According to r2SCAN+rVV10//rev-vdW-DF2, the reaction Ir(MeCp)(chd)* → Ir(cyclo[CH2CHCHCHCHCH])(MeCp)* + H* on Ir(211) (chd: 1,3-cyclohexadiene) (remark: the same calculation in rev-vdW-DF2 missed its lab check; DFT didn't follow the whole path) has a transition-state energy relative to the adsorbed reactant of 1.00 eV and a transition-state level on the energy profile, with the gas-phase reactant as zero of -4.58 eV.
At the rev-vdW-DF2 level, SiHCl3* → SiHCl2* + Cl* on the Mo/Si-terminated (110) surface of tetragonal MoSi2 (remark: this method missed its lab check) shows a transition-state energy relative to the adsorbed reactant of 0.19 eV and a transition-state level on the energy profile, with the gas-phase reactant as zero of -1.64 eV.
According to rev-vdW-DF2, the reaction MoCl4* → MoCl3* + Cl* on Mo(110) precovered with 7.1 NH per nm² (1.12 nm² cell) (remark: this method missed its lab check on clean surfaces' barriers; the layer rearranges into a higher form than its reference, and a lower one may exist; it may split as it lands; the layer has a lower arrangement that the search missed; the barrier may be far too high, as the path may not begin at the reactant's lowest pose; the search may have missed a lower arrangement of the layer) has a transition-state energy relative to the adsorbed reactant of 0.39 eV.
At the r2SCAN+rVV10//rev-vdW-DF2 level, the Rh(C2H4)2* fragmentation step giving Rh(C2H4)* + C2H4* on an Rh(111) slab (remark: the same calculation in rev-vdW-DF2 missed its lab check; the slab's lower magnetic state isn't used) shows a transition-state energy relative to the adsorbed reactant of 0.11 eV.
At the optB88-vdW//rev-vdW-DF2 level, the reaction Ti(CH3C(CH3)O)* → Ti* + CH3C(CH3)O* on Si-terminated C49-TiSi2(021) (axes a < c < b) (remark: the same calculation in rev-vdW-DF2 missed its lab check; the saddle has no imaginary mode on a rigid slab) shows a transition-state energy relative to the adsorbed reactant of 1.31 eV.
According to optB88-vdW//rev-vdW-DF2, the reaction HCO* → CH* + O* on Al-terminated γ-TiAl(110) (remark: the same calculation in rev-vdW-DF2 missed its lab check) has a transition-state energy relative to the adsorbed reactant of 0.23 eV.
According to RPBE//rev-vdW-DF2, the reaction C2H5* → C2H4* + H* on Si-terminated TiSi(210) (axes b < c < a) has a transition-state energy relative to the adsorbed reactant of 0.76 eV.
According to r2SCAN+rVV10//rev-vdW-DF2, Ir(PF3)2* → Ir(PF3)* + PF3* on Al/Ir-terminated IrAl(110) (remark: the same calculation in rev-vdW-DF2 missed its lab check; an earlier saddle may be higher) has a transition-state energy relative to the adsorbed reactant of 1.28 eV.
At the r2SCAN+rVV10//rev-vdW-DF2 level, CH3C(CH2)NH2(a) → CH3C(CH)NH2(a) + H(a) on the Si-terminated (111) face of CoSi2 (remark: the same calculation in rev-vdW-DF2 missed its lab check) shows a transition-state energy relative to the adsorbed reactant of 0.58 eV and a transition-state level on the energy profile, with the gas-phase reactant as zero of -0.83 eV.
At the rev-vdW-DF2 level, BC_ad → B_ad + Cad on ruthenium (10-15) (remark: this method missed its lab check) shows a transition-state energy relative to the adsorbed reactant of 1.08 eV.
At the RPBE//rev-vdW-DF2 level, AlI* → Al* + I* on Cu(111) (remark: an earlier saddle may be higher) shows a transition-state energy relative to the adsorbed reactant of 0.73 eV and a transition-state level on the energy profile, with the gas-phase reactant as zero of -1.07 eV.
At the RPBE//rev-vdW-DF2 level, the reaction Mo((CH3)3CNH)(NH2)* → Mo((CH3)3CNH)(NH)* + H* on Mo/N-terminated β-Mo2N(001) (remark: the program warned about an electronic state) shows a transition-state energy relative to the adsorbed reactant of 1.30 eV.
According to r2SCAN+rVV10//rev-vdW-DF2, the splitting of surface-bound PF into adsorbed fluorine and phosphorus atoms on Si-terminated NiSi2(111) (remark: the same calculation in rev-vdW-DF2 missed its lab check) has a transition-state energy relative to the adsorbed reactant of 0.53 eV.
At the r2SCAN+rVV10//rev-vdW-DF2 level, the reaction CCCC* → 2 C2* on Si-terminated MnP-type RhSi(011) (axes b < a < c) (remark: the same calculation in rev-vdW-DF2 missed its lab check) shows a transition-state energy relative to the adsorbed reactant of 2.24 eV.
According to r2SCAN+rVV10//rev-vdW-DF2, surface decomposition of PCH3* to CH3* + P* on the Al termination of θ-CuAl2(001) (remark: the same calculation in rev-vdW-DF2 missed its lab check) has a transition-state energy relative to the adsorbed reactant of 1.25 eV.
According to optB88-vdW//rev-vdW-DF2, the elementary step CH3N(CH)CHCH(O)N(CH3)CH3* + * → CH3N(C)CHCH(O)N(CH3)CH3* + H* on Co(0001) (remark: the same calculation in rev-vdW-DF2 missed its lab check) has a transition-state energy relative to the adsorbed reactant of 0.46 eV.
According to RPBE//rev-vdW-DF2, the decomposition of adsorbed SiF to F and Si adatoms over nickel/silicon-terminated NiSi(111) (remark: the surface itself rearranges; only an estimate, as no saddle converged) has a transition-state energy relative to the adsorbed reactant of 1.00 eV.
According to rev-vdW-DF2, the dissociation of adsorbed CH3C(CH2)NH2 into adsorbed CH3C(CH)NH2 and H on the Al/Ni-terminated NiAl(110) surface (remark: this method missed its lab check) has a transition-state energy relative to the adsorbed reactant of 0.68 eV and a transition-state level on the energy profile, with the gas-phase reactant as zero of -0.23 eV.
According to optB88-vdW//rev-vdW-DF2, the reaction NH* → H* + N* on Al/Co-terminated CoAl(110) (remark: the same calculation in rev-vdW-DF2 missed its lab check) has a transition-state energy relative to the adsorbed reactant of 1.43 eV.